At the HSE06 + SOC level, free holes in SnWO4 (#14) shows a highest power factor over relaxation time (300 K) of 13 ×10¹⁰ W/(m K² s), a highest power factor over relaxation time (600 K) of 22 ×10¹⁰ W/(m K² s) and a highest power factor over relaxation time (900 K) of 26 ×10¹⁰ W/(m K² s).
At the r²SCAN level, Rb2Al2Sb2O7 (P-3m1) (at 300 K) shows a median speed (heat carriers along the worst direction) of 1.7 km/s and a median lifetime (heat carriers along the worst direction) of 7.2 ps.
According to r²SCAN, double perovskite Eu2HoTaO6 (absolute temperature 300 K) has a median free path (heat carriers) of 41 nm, a median speed (heat carriers) of 2.4 km/s and a median lifetime (heat carriers) of 14 ps.
At the r2SCAN+U level, CaLaCoNbO6 (Pc) (at 600 K) shows a frequency below which heat is carried in 100 nm grains (50%) of 55 cm-1 and a frequency below which heat is carried in 100 nm grains (90%) of 270 cm-1.
At the r²SCAN level, KSmP2S6 (P21) shows a highest polar longitudinal frequency of 674 cm-1.
According to r2SCAN+rVV10, RbYTe2 (#194) (absolute temperature 300 K) has a frequency below which heat is carried in 100 nm grains (50%) of 56 cm-1 and a frequency below which heat is carried in 100 nm grains (90%) of 132 cm-1.
According to r²SCAN, CaTeO4 (#60) has a percent change of axes for 1 percent of volume (a) of 0.56, a percent change of axes for 1 percent of volume (b) of 0.24 and a percent change of axes for 1 percent of volume (c) of 0.20.
At the r2SCAN+rVV10 level, SrAt2 (#164) shows a mean phonon frequency (Sr) of 103 cm-1 and a mean phonon frequency (At) of 50 cm-1.
According to r2SCAN and r2SCAN+rVV10, Ruddlesden–Popper Cs2SnI2Cl2 (remark: has imaginary modes) has an electronic permittivity of 4.07, a refractive index of 2.02, a birefringence of 0.043, a reflectance below the gap of 0.114, an electronic polarisability of 35.0 Å³ per formula unit and a highest polar longitudinal frequency of 188 cm-1.
At the r²SCAN level, Na3VO4·3H2O (R3) shows an isochoric specific heat at 298 K of 1.05 J/(g K).
At the HSE06 + SOC level, electrons in BaMo2O4(PO4)2 (P21/c) (remark: The electrons are so heavy that they may hop rather than move in bands, which the calculation assumes) shows a Seebeck coefficient at 300 K (doping 1e+18 per cm³) of -756 μV/K, a Seebeck coefficient at 300 K (doping 1e+19 per cm³) of -558 μV/K, a Seebeck coefficient at 300 K (doping 1e+20 per cm³) of -359 μV/K and a Seebeck coefficient at 300 K (doping 1e+21 per cm³) of -161 μV/K.
According to r²SCAN, wurtz-stannite Cu2HgSiS4 has a powder d of 16.9 pm/V, a largest d with pump and harmonic polarised alike of 30.0 pm/V and a Miller ratio of 0.048 pm/V.